Relaxed structures from a DFT study of one H2S molecule on free-standing monolayer h-BN with a 13-atom hole (the three rings about one B) whose 9 rim atoms each carry one H

They can include metastable forms, forms that only their symmetry keeps from distorting, and reference structures, such as a clean host or a free molecule. Many lattices were held, and may come from another functional. Learned potentials proposed many of the starting structures, and made any amorphous part.

A sheet (41 B, 11 H, 42 N and 1 S atoms), relaxed in r2SCAN+rVV10:
95
Lattice="14.9898 8.6544 0 -14.9898 8.6544 0 0 0 14" pbc="T T F"
H -0.108 16.544 6.12
H -12.056 8.407 6.396
H 1.681 14.882 6.421
H 2.751 1.593 6.499
N -11.188 7.899 6.477
N 2.552 14.389 6.527
B 3.783 2.184 6.62
B -11.219 6.478 6.555
B -9.984 8.651 6.6
N -9.984 10.104 6.638
N 3.756 3.604 6.742
N -9.976 5.758 6.696
N -8.735 7.932 6.713
B 2.502 12.977 6.702
H 1.24 2.641 6.845
B 2.495 4.324 6.814
B 5.003 4.331 6.818
B -8.735 6.487 6.754
B -7.491 8.653 6.805
N -7.49 10.096 6.822
B -8.734 10.82 6.764
N -8.741 12.26 6.831
N 1.242 12.259 6.81
N 3.749 12.255 6.784
B 5.002 12.976 6.785
N 1.245 3.65 6.861
B -7.496 4.327 6.929
B 0.001 4.338 6.941
B 7.495 4.327 6.939
N -7.49 5.767 6.866
N 0 5.782 6.941
N 2.499 5.77 6.855
N 4.997 5.77 6.881
B -6.244 6.491 6.914
B 1.249 6.493 6.9
B 3.746 6.489 6.873
N -6.244 7.933 6.886
N 1.25 7.936 6.906
N 3.747 7.932 6.893
B -4.996 8.654 6.943
B 0 8.653 6.939
B 2.498 8.654 6.887
B 4.995 8.653 6.929
N 0 10.098 6.937
N 2.498 10.096 6.864
N 4.995 10.095 6.913
B -6.245 10.817 6.92
B 1.249 10.812 6.871
B 3.748 10.816 6.855
B 6.244 10.816 6.949
N 6.247 12.257 6.891
B -0.002 12.949 6.915
H -0.004 14.148 6.897
H -1.245 2.646 7.044
N -1.246 3.653 7.02
B -5.004 4.331 7.049
N -4.999 5.77 6.99
N -2.501 5.771 7.019
N 7.489 5.767 7.003
B -3.747 6.491 7
B -1.25 6.493 6.979
B 6.243 6.49 6.956
N -3.748 7.933 6.982
N -1.25 7.936 6.974
N 6.243 7.932 6.982
B -2.499 8.655 6.99
N -4.996 10.096 6.96
N -2.498 10.096 7.01
N 7.489 10.096 7.045
B -3.749 10.819 7.017
B -1.25 10.813 6.996
N -6.249 12.256 6.978
N -1.243 12.26 7.041
N 8.74 12.261 7.035
N -3.757 3.604 7.119
B -2.497 4.326 7.058
B 8.734 6.487 7.114
B 7.491 8.652 7.061
B 8.733 10.82 7.101
N -3.749 12.257 7.084
B -5.003 12.977 7.082
N 9.973 5.758 7.171
N 8.734 7.932 7.153
S 14.945 8.671 7.209
N 9.984 10.103 7.221
B 11.206 10.837 7.224
B -2.501 12.983 7.156
H -2.751 1.587 7.313
B 11.218 6.477 7.312
B 9.985 8.649 7.266
N -2.551 14.393 7.331
N 11.185 7.898 7.4
H -1.687 14.906 7.417
H 12.06 8.391 7.495
H 0.717 16.447 7.88

A sheet (41 B, 11 H, 42 N and 1 S atoms), relaxed in r2SCAN+rVV10:
95
Lattice="14.9898 8.6544 0 -14.9898 8.6544 0 0 0 14" pbc="T T F"
H -0.037 0.324 6.127
H -1.261 2.658 6.358
H 1.273 2.656 6.364
N -1.244 3.66 6.461
N 1.257 3.66 6.462
B 0.007 4.342 6.518
B -2.495 4.323 6.626
B 2.508 4.323 6.625
N -3.748 3.591 6.709
N 3.761 3.592 6.707
N -2.495 5.764 6.729
N 0.007 5.778 6.671
N 2.509 5.764 6.728
H -12.238 10.217 6.69
H 12.252 10.216 6.696
B -4.995 4.319 6.811
B 5.009 4.319 6.809
N -4.991 5.758 6.835
N 5.005 5.759 6.835
B -3.742 6.481 6.82
B -1.244 6.487 6.752
B 1.258 6.487 6.752
B 3.756 6.481 6.82
B -11.207 10.82 6.762
B 11.22 10.82 6.767
B -6.239 6.478 6.905
B 6.253 6.478 6.907
N -6.24 7.92 6.93
N -3.742 7.921 6.898
N -1.244 7.924 6.874
N 1.257 7.924 6.874
N 3.756 7.921 6.898
N 6.254 7.92 6.933
B -4.992 8.641 6.941
B -2.494 8.642 6.936
B 0.007 8.64 6.933
B 2.507 8.641 6.936
B 5.005 8.641 6.942
N -9.99 10.09 6.901
N 10.004 10.089 6.908
B -8.734 10.807 6.913
B 8.748 10.806 6.917
N -8.738 12.248 6.884
N 8.752 12.248 6.885
B -7.488 12.969 6.949
B 7.502 12.969 6.948
N -7.484 5.755 6.951
N 7.498 5.755 6.954
B -8.733 6.476 7.013
B 8.747 6.476 7.019
N -8.737 7.92 6.988
N 8.751 7.92 6.995
B -9.993 8.639 7.013
B -7.491 8.64 6.955
B 7.504 8.64 6.959
B 10.006 8.639 7.023
N -7.49 10.083 6.955
N -4.991 10.082 6.996
N -2.494 10.079 7.04
N 2.507 10.079 7.038
N 5.005 10.082 6.996
N 7.503 10.083 6.958
B -6.241 10.803 6.986
B 6.255 10.803 6.987
N -6.244 12.243 7.006
N 6.257 12.243 7.005
N 0.007 10.079 7.058
B -3.743 10.803 7.057
B -1.245 10.794 7.11
B 1.258 10.794 7.108
B 3.757 10.803 7.054
N -3.745 12.241 7.128
N 3.758 12.241 7.123
B -4.996 12.964 7.082
B 5.009 12.964 7.077
N -5.006 14.402 7.1
N 5.019 14.402 7.092
N -11.195 7.894 7.153
N 11.207 7.894 7.168
H -12.074 8.388 7.199
H 12.086 8.387 7.218
N -1.24 12.235 7.229
N 1.254 12.235 7.225
B -2.498 12.966 7.227
B 2.511 12.966 7.219
B -3.759 15.124 7.197
B 3.772 15.124 7.184
B 0.007 12.923 7.294
N -2.546 14.384 7.3
N 2.559 14.385 7.286
H 0.007 14.114 7.405
H -1.681 14.894 7.379
H 1.693 14.894 7.362
S 0.005 17.24 7.41
H -0.033 1.192 7.873

A sheet (41 B, 11 H, 42 N and 1 S atoms), relaxed in r2SCAN+rVV10:
95
Lattice="14.9898 8.6544 0 -14.9898 8.6544 0 0 0 14" pbc="T T F"
H -12.22 10.25 5.955
H 1.257 2.655 6.081
N 1.257 3.662 6.148
N -11.184 7.904 6.13
H -12.054 8.409 6.055
B -11.191 10.843 6.097
H 1.681 14.894 6.144
H -1.243 2.654 6.172
N 3.771 3.612 6.187
B 0.012 4.346 6.238
B 2.51 4.334 6.206
B -11.216 6.484 6.225
B -9.976 8.654 6.189
N -9.972 10.107 6.176
N 2.554 14.4 6.236
N -1.237 3.658 6.254
B 5.016 4.336 6.309
N -9.968 5.764 6.331
N 0.011 5.787 6.335
N 2.512 5.776 6.308
B -8.727 6.491 6.343
N -8.726 7.935 6.288
B -8.722 10.824 6.296
B -2.485 4.327 6.389
N -7.479 5.77 6.417
N -2.488 5.772 6.422
N 5.009 5.774 6.389
B -6.233 6.492 6.427
B -1.238 6.496 6.405
B 1.262 6.498 6.354
B 3.759 6.495 6.378
N -6.233 7.935 6.409
N 1.261 7.939 6.426
N 3.759 7.936 6.442
B -7.481 8.656 6.351
B 2.51 8.657 6.447
N -7.48 10.099 6.362
N -8.729 12.264 6.35
N 3.759 12.261 6.433
B 2.509 12.985 6.383
B 5.011 12.981 6.413
N -6.235 3.607 6.532
N -3.74 3.601 6.493
B -7.484 4.329 6.477
B -4.989 4.33 6.495
N -4.985 5.771 6.457
N 7.5 5.77 6.535
B -3.735 6.492 6.454
B 6.255 6.494 6.486
N -3.736 7.934 6.474
N -1.239 7.938 6.465
N 6.255 7.936 6.531
B -4.985 8.656 6.459
B -2.488 8.656 6.501
B 0.011 8.656 6.471
B 5.007 8.657 6.494
N -4.985 10.097 6.494
N 0.01 10.099 6.523
N 2.509 10.099 6.472
N 5.007 10.099 6.505
B -6.234 10.819 6.46
B 1.26 10.816 6.494
B 3.759 10.821 6.474
B 6.256 10.819 6.526
N -6.239 12.258 6.522
N 1.253 12.263 6.481
N 6.259 12.26 6.48
B -7.483 12.984 6.472
B -3.763 2.18 6.616
B 7.504 8.655 6.6
N -2.488 10.097 6.562
N 7.504 10.099 6.588
B -3.738 10.819 6.571
B -1.24 10.815 6.584
B 8.75 10.821 6.603
B -4.993 12.977 6.638
B 0.01 12.954 6.59
H 0.012 14.152 6.621
H -2.724 1.583 6.66
B 8.746 6.489 6.65
N 8.748 7.934 6.678
N 10.004 10.104 6.686
N -3.741 12.256 6.656
N -1.234 12.259 6.664
B -2.493 12.983 6.749
N -5.007 14.413 6.72
B 10.001 8.651 6.769
N 11.197 7.9 6.921
N -2.545 14.394 6.909
B -3.762 15.132 6.862
H 12.074 8.391 7.005
H -1.681 14.907 6.996
S 0.014 0.021 7.18
H -0.101 1.042 8.045
H 0.907 16.695 7.957
